Crystal & Space group & System & Functional & Result \\
\hline
BaCa2Si6 & R-3 & - & PET-OMAD-S (machine-learned potential) & volume per atom 22 A^3/atom \\
Zn$_3$AuPt$_2$ & P4/mmm, #123 & pressure: 3 GPa & r²SCAN & volume per atom 14 A^3/atom \\
ordered AlP$_{0.75}$As$_{0.25}$ & P$\bar{4}$m2, #115 & - & r²SCAN & lattice parameter a 3.905 angstrom; c 11.04 angstrom; crystal density 2.719 g/cm3; average nearest-neighbor distance 2.384 angstrom; min. Al–1NN distance 2.377 angstrom; distance from Al to its farthest first-shell neighbor 2.433 angstrom \\
NaIrS2 & R-3m & - & DFT-LDA & harmonic mean of the directional hole effective masses 0.793 m_0 \\
In$_3$HfN$_4$ & Pm$\bar{3}$m, #221 & - & HSE & calculated band gap E$_g$ 0.0 eV \\
Mg$_5$CdS$_4$Te$_2$ & P3m1, #156 & - & GGA-PBEsol & calculated minimum direct band gap 1.010 eV \\
In$_2$CdGeO$_6$ & R$\bar{3}$, #148 & - & HSE & conduction-band effective mass 0.22 m_0 \\
RbKS5 & Cm & at 1.5 GPa & GGA-PBEsol & volume per atom 26 A^3/atom \\
GaAlP2 & I-42d & +1.5% biaxial strain in the (001) plane & GFN1-xTB (tight binding) & volume per atom 22 A^3/atom \\
Ge$_3$S$_5$Se & Cm, #8 & under biaxial strain of +2% in the (001) plane & SCAN+rVV10 & energy relative to the unstrained structure 4.002 meV per atom; ⟨σ$_∥$⟩ (tension positive) 1.536 GPa \\
Zn$_4$KSb$_3$ & P4/mmm, #123 & - & r²SCAN & ΔH$_f$ -0.2 eV atom⁻¹ \\
Co$_3$KCs$_2$Se$_6$ & C2/m, #12 & under biaxial strain of -1.2% in the (100) plane & HSE & lattice parameter a 6.464 angstrom; unit-cell edge length b 10.99 angstrom; c 7.896 angstrom; crystal density 5.851 g/cm3; average nearest-neighbor distance 2.658 angstrom; min. Se–1NN distance 2.421 angstrom \\
MgZrPdZn & F-43m & - & HSEsol+SOC & calculated band gap E$_g$ 0.0 eV \\
V$_3$S$_2$ & I4/mmm, #139 & pressure: 1.5 GPa & r²SCAN+rVV10 & volume per atom 14 A^3/atom \\
Cd$_2$BaO$_3$ & Immm, #71 & - & r²SCAN+D3(BJ)-ATM & calculated band gap E$_g$ 0.8 eV \\
ZrTi$_2$Sr$_3$O$_9$ & P$\bar{3}$m1, #164 & under biaxial strain of -2.4% in the (0001) plane & GGA-PBEsol & calculated minimum direct band gap 2.426 eV \\